With HSE06 on r2SCAN geometries, we obtain for an O atom (bonded to 1 In, 2 Ga and 1 Zn; 2.88 Å from the defect) at an O vacancy with two H 2.1 and 4.1 Å away (charge +2; as one H on metal and a hydroxyl; the missing O was bonded to 1 In and 2 Ga; the metals nearest to the vacant site are Ga at 2.4 Å, In at 2.5 Å, Ga at 2.6 Å, In at 3.2 Å and In at 3.3 Å) in In-Ga-Zn oxide (amorphous, 3:2:1 metal atomic ratio) (remark: such values missed their lab check; a learned potential made the glass; the sign means little, as η is near 1) a ¹⁷O C_Q of 2.35 MHz. With r2SCAN meta-GGA, we obtain for an O atom (bonded to 1 In, 1 Ga and 2 Zn; 3.26 Å from the defect) at an O vacancy (charge 0; the missing O was bonded to 3 Ga; nearest metals Ga at 1.2 Å, Ga at 1.7 Å, Ga at 3.0 Å, Zn at 3.1 Å and Ga at 3.5 Å) in In-Ga-Zn oxide (amorphous, 1:4:1 metal atomic ratio) (remark: such values missed their lab check; a learned potential made the glass) a ¹⁷O C_Q of 3.90 MHz and a quadrupolar asymmetry parameter ηQ of 0.45. With LAK on r2SCAN geometries, we obtain for an O atom (bonded to 2 Ga and 1 Zn; 2.74 Å from the defect) at an O vacancy (charge 0; the missing O was bonded to 3 Ga; nearest metals Ga at 1.4 Å, Ga at 1.6 Å, Ga at 2.0 Å, Zn at 3.4 Å and Ga at 3.5 Å) in amorphous Ga-Zn oxide (Ga:Zn = 2:1) (remark: such values missed their lab check; a learned potential made the glass) a ¹⁷O C_Q of 4.57 MHz. With HSE06 on r2SCAN geometries, we obtain for an O atom (bonded to 1 In and 2 Ga; 2.85 Å from the defect) at interstitial H (charge -1; as H on metal; nearest metals Ga at 1.6 Å, Ga at 2.9 Å, In at 3.4 Å, In at 3.4 Å and Ga at 3.5 Å) in non-crystalline In-Ga oxide of metal composition In:Ga = 1:5 (remark: such values missed their lab check; a learned potential made the glass; usually not the lowest form at this charge) a ¹⁷O C_Q of 5.65 MHz. Calculations on an O atom (bonded to 1 In and 2 Ga; 3.53 Å from the defect) at interstitial H (charge -1; as H on metal; nearest metals Ga at 1.7 Å, Ga at 1.9 Å, In at 3.3 Å, Ga at 3.4 Å and Ga at 3.4 Å) in non-crystalline In-Ga oxide of metal composition In:Ga = 1:2 with HSE06 on r2SCAN geometries (remark: such values missed their lab check; a learned potential made the glass; usually not the lowest form at this charge) yield a ¹⁷O C_Q of 5.18 MHz. With LAK on r2SCAN geometries, we obtain for an O atom (bonded to 3 In and 1 Zn; to 3 In without the defect; 3.91 Å from the defect) at an O vacancy holding one H (charge +1; as H on metal; the missing O was bonded to 2 In and 2 Zn; nearest metals Zn at 1.5 Å, In at 2.2 Å, In at 2.3 Å, Zn at 2.3 Å and Zn at 3.4 Å) in In-Ga-Zn oxide (amorphous, 3:1:1 metal atomic ratio) (remark: such values missed their lab check; a learned potential made the glass; the sign means little, as η is near 1) a ¹⁷O C_Q of 1.92 MHz. With r2SCAN meta-GGA, we obtain for an O atom (bonded to 1 In, 1 Ga and 1 Zn at 1.82 to 2.10 Å) in amorphous In-Ga-Zn oxide (In:Ga:Zn = 5:1:6) (defect-free, quenched sample 7) (remark: such values missed their lab check; a learned potential made the glass) a ¹⁷O C_Q of 4.19 MHz and a quadrupolar asymmetry parameter ηQ of 0.63. With LAK on r2SCAN geometries, we obtain for an O atom (neighbours In at 2.07 Å (which has 5 O), In at 2.14 Å (4 O), In at 2.20 Å (6 O); 2.36 Å from the defect) at an O vacancy (charge +2; the missing O was bonded to 4 In; nearest metals In at 2.2 Å, In at 2.5 Å, In at 2.5 Å, In at 2.6 Å and In at 3.1 Å) in In-Ga-Zn oxide (amorphous, 4:1:1 metal atomic ratio) (remark: such values missed their lab check; a learned potential made the glass) a ¹⁷O C_Q of 3.30 MHz and a quadrupolar asymmetry parameter ηQ of 0.51. Calculations on an O atom (bonded to 1 In and 3 Zn; 3.11 Å from the defect) at an O vacancy holding one H (charge -1; as H on metal; the missing O was bonded to 2 In and 2 Zn; nearest metals In at 2.0 Å, Zn at 2.0 Å, In at 2.1 Å, Zn at 2.3 Å and Ga at 3.4 Å) in In-Ga-Zn oxide (amorphous, 2:1:2 metal atomic ratio) with LAK on r2SCAN geometries (remark: such values missed their lab check; a learned potential made the glass; it may ionize in a larger cell; metals trap two of the electrons, and in HSE06 such forms are almost never as stable as charge +1) yield a ¹⁷O C_Q of -2.81 MHz. With HSE06 on r2SCAN geometries, we obtain for an O atom (bonded to 2 In and 2 Zn; 2.79 Å from the defect) at an O vacancy with one H 2.6 Å away (charge -1; as H on metal; the missing O was bonded to 2 In and 1 Zn; the metals nearest to the vacant site are Zn at 1.7 Å, In at 1.7 Å, In at 1.9 Å, In at 3.2 Å and Zn at 3.7 Å) in amorphous In-Zn oxide (In:Zn = 1:2) (remark: such values missed their lab check; a learned potential made the glass; metals trap two of the electrons, and in HSE06 such forms are almost never as stable as charge +1; the sign means little, as η is near 1) a ¹⁷O C_Q of 2.60 MHz. Calculations on an O atom (bonded to 2 Ga and 1 Zn; 3.06 Å from the defect) at interstitial H (charge +1; as a hydroxyl; nearest metals Ga at 2.4 Å, Ga at 2.5 Å, Ga at 2.7 Å, Ga at 3.1 Å and Ga at 3.4 Å) in non-crystalline Ga-Zn oxide of metal composition Ga:Zn = 5:1 with HSE06 on r2SCAN geometries (remark: such values missed their lab check; a learned potential made the glass; includes a lasting rearrangement of the glass) yield a ¹⁷O C_Q of 5.68 MHz. Calculations on an O atom (bonded to 3 In; 3.48 Å from the defect) at interstitial H (charge +1; as a hydroxyl; nearest metals In at 2.6 Å, In at 2.7 Å, In at 2.8 Å, Zn at 3.0 Å and In at 3.1 Å) in non-crystalline In-Zn oxide of metal composition In:Zn = 1:1 with LAK on r2SCAN geometries (remark: such values missed their lab check; a learned potential made the glass) yield a ¹⁷O C_Q of 2.25 MHz. Calculations on an O atom (bonded to 1 In, 1 Ga and 2 Zn; to 2 In, 1 Ga and 1 Zn without the defect; 2.57 Å from the defect) at interstitial H (charge -1; as H on metal; nearest metals Ga at 1.8 Å, In at 1.9 Å, Ga at 2.6 Å, In at 2.8 Å and Zn at 3.5 Å) in melt-quenched amorphous InGaZnO4 (quench rate 3 K/ps) with HSE06 on r2SCAN geometries (remark: such values missed their lab check; a learned potential made the glass; usually not the lowest form at this charge; includes a lasting rearrangement of the glass; the sign means little, as η is near 1) yield a ¹⁷O C_Q of 3.21 MHz. With LAK on r2SCAN geometries, we obtain for an O atom (bonded to 3 In; 3.57 Å from the defect) at an O vacancy holding one H (charge -1; as H on metal; the missing O was bonded to 3 In and 1 Zn; nearest metals In at 1.6 Å, In at 2.0 Å, Zn at 2.1 Å, In at 2.7 Å and In at 3.4 Å) in amorphous In-Ga-Zn oxide (In:Ga:Zn = 5:1:3) (remark: such values missed their lab check; a learned potential made the glass; it may ionize in a larger cell; metals trap two of the electrons, and in HSE06 such forms are almost never as stable as charge +1) a ¹⁷O C_Q of 4.02 MHz. With r2SCAN meta-GGA, we obtain for an O atom (bonded to 1 In and 2 Ga at 1.86 to 2.27 Å) in amorphous In-Ga-Zn oxide (In:Ga:Zn = 2:3:1) (defect-free, quenched sample 5) (remark: such values missed their lab check; a learned potential made the glass) a ¹⁷O C_Q of 5.72 MHz and a quadrupolar asymmetry parameter ηQ of 0.19. With r2SCAN meta-GGA, we obtain for an O atom (bonded to 2 In and 2 Zn; 3.18 Å from the defect) at an O vacancy with one H 3.4 Å away (charge -1; as H on metal; the missing O was bonded to 3 In and 1 Zn; the metals nearest to the vacant site are In at 1.7 Å, Zn at 2.0 Å, Zn at 2.2 Å, Zn at 2.7 Å and Zn at 3.0 Å) in amorphous In-Zn oxide (In:Zn = 1:3) (remark: such values missed their lab check; a learned potential made the glass; it may ionize in a larger cell; metals trap two of the electrons, and in HSE06 such forms are almost never as stable as charge +1) a ¹⁷O C_Q of 3.04 MHz and a quadrupolar asymmetry parameter ηQ of 0.37.